Calculated properties

AcOH/Pd(111) (clean surface), intact molecule, surface coverage 0.95 nm^-2 | rev-vdW-DF2 | d_min(O_ads-Pd_surf): 2.20 Å